r2SCAN gives Sn2Ge11Si in R3m, No. 160 a lattice constant a of 4.078 Å, a unit-cell edge length c of 70.88 Å, a theoretical density of 5.193 g/cm3 and a mean nearest-neighbour (NN) spacing of 2.486 Å.

PBEsol predicts that TaAu2 in Cmmm has a formation energy of 0.08 eV per atom.

PET-MAD-S 1.6 (machine-learned potential) gives PbSn4Te5 in R-3m, No. 166 a lowest optical-branch frequency at the BZ center (negative for an imaginary mode) of 14.40 cm^-1.

PBEsol gives NbVTi4Si2C8 in Pm, No. 6 a formation energy of -0.03 eV per atom.

HSEsol gives CaIn2I4 in C2/m an electron effective mass m* of 0.60 m0.

r2SCAN predicts that HfZr3O8 in C2/m, No. 12 has a calculated smallest valence-to-conduction band gap at the same k-point of 4.156 eV.

Experimentally, Na0.5Bi0.5TiO3 (alloy, R3c) has an optical gap of 3.03 eV (ceramic, UV-visible). PBE0 gives sodium bismuth titanate in P4mm, No. 99 a calculated smallest valence-to-conduction band gap at the same k-point of 4.810 eV.

PBEsol gives Pd6Co in C2/m, No. 12 (on the lattice of Pd6Pt) a total magnetic moment per atom of 0.61 Bohr magnetons per atom.

LDA gives PbCdS2 in P3m1, No. 156 (on the lattice of PbCdSe2) (remark: doubtful: a control may not isolate what it is meant to, or may not be quite as described) a harmonic mean of the directional hole effective masses of 0.811 m0.

PET-OMat-S (machine-learned potential) gives SrPdAl3 in I4mm, No. 107 a formation energy of -0.54 eV per atom.

PBEsol gives Cu3Al in Pm-3m, No. 221 (on the lattice of Ni3Al) a calculated bandgap of 0.00 eV.

vdW-DF-cx gives tetragonal diplatinum silicide a calculated bandgap of 0.00 eV.

r²SCANh gives lead zirconate in R-3c, No. 167 a calculated bandgap of 4.00 eV.

evGW0@r²SCAN gives Pb2H2Cl4 in P21/c, No. 14 a calculated smallest valence-to-conduction band gap at the same k-point of 2.706 eV.

SOGGA gives Ni2FeCo in I-4m2, No. 119 a total magnetic moment per atom of 1.36 Bohr magnetons per atom.

PBEsol gives GeSi3O8 in P2/m, No. 10 (on the lattice of SnSi3O8) a calculated bandgap of 2.73 eV.